Calculated properties

SrSbSeF (C2/m) (wavelength: 1378, thickness: 10) was studied in DFT (r2SCAN), where its fraction of incident solar radiation absorbed by a flat surface equals 50 %, its visible light transmittance of a film 10 nm thick equals 78 %, its hyperbolic bandwidth equals 1.01 eV and its reflectance contrast between polarisations at 1378 nm equals 72 points.
BaCaNi4P4 (P4/mmm) was studied in DFT (r2SCAN), where its fraction of incident solar radiation absorbed by a flat surface equals 44 %, its −ε_1/ε_2 at 800 nm equals 1.01, its spectral reflectance at 800 nm equals 63 %, its visible light transmittance of a film 10 nm thick equals 42 % and its reflectance contrast between polarisations at 800 nm equals 19 points.
Within DFT (r2SCAN), half-Heusler MgCuSb (F-43m) is found to have a fraction of incident solar radiation absorbed by a flat surface of 57 %, a −ε_1/ε_2 at 250 nm of 0.84, a spectral reflectance at 250 nm of 61 %, a visible light transmittance of a film 10 nm thick of 24 %, a reflectance contrast between polarisations at 250 nm of 0 points and a second-largest principal plasma energy ħω_p as a fraction of the largest of 1.
Mg2Pt (P4/nmm) was studied in DFT (r2SCAN), where its fraction of incident solar radiation absorbed by a flat surface equals 29 %, its −ε_1/ε_2 at 800 nm equals 0.52, its spectral reflectance at 800 nm equals 69 %, its visible light transmittance of a film 10 nm thick equals 26 %, its reflectance contrast between polarisations at 800 nm equals 3 points and its second-largest principal plasma energy ħω_p as a fraction of the largest equals 1.
CsRu2Sb2 (I4/mmm) was studied in DFT (r2SCAN), where its fraction of incident solar radiation absorbed by a flat surface equals 58 %, its −ε_1/ε_2 at 633 nm equals 0.00, its spectral reflectance at 633 nm equals 43 %, its visible light transmittance of a film 10 nm thick equals 27 %, its reflectance contrast between polarisations at 633 nm equals 1 points and its second-largest principal plasma energy ħω_p as a fraction of the largest equals 1.
YPd2Cd (Fm-3m) was studied in DFT (r2SCAN), where its fraction of incident solar radiation absorbed by a flat surface equals 31 %, its −ε_1/ε_2 at 633 nm equals 0.69, its spectral reflectance at 633 nm equals 52 %, its visible light transmittance of a film 10 nm thick equals 54 %, its reflectance contrast between polarisations at 633 nm equals 0 points and its second-largest principal plasma energy ħω_p as a fraction of the largest equals 1.
Nb4Tc3Pd (Im-3m) was studied in r2SCAN+rVV10, where its fraction of incident solar radiation absorbed by a flat surface equals 38 %, its −ε_1/ε_2 at 633 nm equals 0.00, its spectral reflectance at 633 nm equals 59 %, its visible light transmittance of a film 10 nm thick equals 10 %, its reflectance contrast between polarisations at 633 nm equals 0 points and its mean imaginary relative permittivity ε″ due to interband transitions in the 800–2500 nm range equals 38.2.
Within r2SCAN+rVV10, bismuth monoxide (BiO) (R-3m) is found to have a fraction of incident solar radiation absorbed by a flat surface of 51 %, a −ε_1/ε_2 at 633 nm of 0.00 and a spectral reflectance at 633 nm of 35 %.
BaBe2Si2 (I4/mmm) was studied in DFT (r2SCAN), where its fraction of incident solar radiation absorbed by a flat surface equals 54 %, its −ε_1/ε_2 at 633 nm equals 0.00, its spectral reflectance at 633 nm equals 41 %, its visible light transmittance of a film 10 nm thick equals 29 %, its reflectance contrast between polarisations at 633 nm equals 3 points and its second-largest principal plasma energy ħω_p as a fraction of the largest equals 1.
Within r2SCAN+rVV10, TaSiTe (P4/nmm) is found to have a fraction of incident solar radiation absorbed by a flat surface of 58 %, a −ε_1/ε_2 at 633 nm of 0.00, a spectral reflectance at 633 nm of 36 %, a visible light transmittance of a film 10 nm thick of 41 %, a reflectance contrast between polarisations at 633 nm of 1 points and a second-largest principal plasma energy ħω_p as a fraction of the largest of 1.
ThAl2 (P63/mmc) was studied in DFT (r2SCAN), where its fraction of incident solar radiation absorbed by a flat surface equals 29 %, its −ε_1/ε_2 at 250 nm equals 0.40, its spectral reflectance at 250 nm equals 47 % and its reflectance contrast between polarisations at 250 nm equals 5 points.
Ti6Si2B (P-62m) was studied in r2SCAN+rVV10, where its fraction of incident solar radiation absorbed by a flat surface equals 45 %, its −ε_1/ε_2 at 633 nm equals 0.32 and its spectral reflectance at 633 nm equals 61 %.
Within DFT (r2SCAN), BaAl3Ge (I4mm) is found to have a fraction of incident solar radiation absorbed by a flat surface of 42 %, a −ε_1/ε_2 at 250 nm of 1.34, a spectral reflectance at 250 nm of 68 % and a visible light transmittance of a film 10 nm thick of 17 %.
CsCl-type MgHg was studied in r2SCAN+rVV10, where its fraction of incident solar radiation absorbed by a flat surface equals 9 %, its −ε_1/ε_2 at 532 nm equals 5.88, its spectral reflectance at 532 nm equals 93 %, its visible light transmittance of a film 10 nm thick equals 33 %, its reflectance contrast between polarisations at 532 nm equals 0 points and its second-largest principal plasma energy ħω_p as a fraction of the largest equals 1.
perovskite Ti3AlC was studied in DFT (r2SCAN), where its fraction of incident solar radiation absorbed by a flat surface equals 50 %, its −ε_1/ε_2 at 633 nm equals 0.00, its spectral reflectance at 633 nm equals 49 % and its visible light transmittance of a film 10 nm thick equals 15 %.
ThBi2 (P4/nmm) was studied in r2SCAN+rVV10, where its fraction of incident solar radiation absorbed by a flat surface equals 47 %, its −ε_1/ε_2 at 1064 nm equals 0.55, its spectral reflectance at 1064 nm equals 66 %, its visible light transmittance of a film 10 nm thick equals 22 % and its reflectance contrast between polarisations at 1064 nm equals 28 points.
Within DFT (r2SCAN), Mg2Pd (Pnma) is found to have a fraction of incident solar radiation absorbed by a flat surface of 22 %, a −ε_1/ε_2 at 633 nm of 1.81, a spectral reflectance at 633 nm of 81 % and a visible light transmittance of a film 10 nm thick of 39 %.
Nb4B7 (P-6m2) was studied in DFT (r2SCAN), where its fraction of incident solar radiation absorbed by a flat surface equals 44 %, its −ε_1/ε_2 at 633 nm equals 0.00 and its spectral reflectance at 633 nm equals 54 %.
Within DFT (r2SCAN), Pt3In4 (P4/mmm) is found to have a fraction of incident solar radiation absorbed by a flat surface of 32 %, a −ε_1/ε_2 at 633 nm of 0.53, a spectral reflectance at 633 nm of 59 % and a visible light transmittance of a film 10 nm thick of 36 %.
Within DFT (r2SCAN), Nb3Si2 (P4/mbm) is found to have a fraction of incident solar radiation absorbed by a flat surface of 43 %, a −ε_1/ε_2 at 633 nm of 0.00, a spectral reflectance at 633 nm of 55 %, a reflectance contrast between polarisations at 633 nm of 0 points and a second-largest principal plasma energy ħω_p as a fraction of the largest of 1.
Within DFT (r2SCAN), YPt2B (P6222) is found to have a fraction of incident solar radiation absorbed by a flat surface of 47 %, a −ε_1/ε_2 at 633 nm of 0.00, a spectral reflectance at 633 nm of 51 % and a visible light transmittance of a film 10 nm thick of 26 %.
BaYTe2 (P63/mmc) was studied in DFT (r2SCAN), where its fraction of incident solar radiation absorbed by a flat surface equals 68 % and its visible light transmittance of a film 200 nm thick equals 23 %.
yttrium disilicide (YSi2) (P6/mmm) was studied in DFT (r2SCAN), where its fraction of incident solar radiation absorbed by a flat surface equals 30 %, its −ε_1/ε_2 at 633 nm equals 0.85, its spectral reflectance at 633 nm equals 71 %, its reflectance contrast between polarisations at 633 nm equals 26 points and its second-largest principal plasma energy ħω_p as a fraction of the largest equals 1.
D022 Pd3In was studied in DFT (r2SCAN), where its fraction of incident solar radiation absorbed by a flat surface equals 36 %, its −ε_1/ε_2 at 800 nm equals 0.23, its spectral reflectance at 800 nm equals 63 % and its visible light transmittance of a film 10 nm thick equals 25 %.